- AgMg (R-3m): EAM (force field) (remark: doubtful: it relaxed to a cell whose proportions differ from the given one's by over 8%) lowest optical phonon frequency at Γ (imaginary shown as negative) 91.78 cm^-1
- CoCd (P-6m2): MACE-MPA-0 (machine-learned potential) lowest optical phonon frequency at Γ (imaginary shown as negative) 97.42 cm^-1
- intermetallic MnFeCoNi9 (P4mm, tetragonal): PET-OMat-S (machine-learned potential) lowest optical phonon frequency at Γ (imaginary shown as negative) 110.7 cm^-1
- Mg3SeTe2 (P3m1, trigonal): PBEsol lowest optical phonon frequency at Γ (imaginary shown as negative) 32.39 cm^-1, average electronic part of the relative permittivity 5.391, long-wavelength refractive index n∞ averaged over polarisation directions 2.322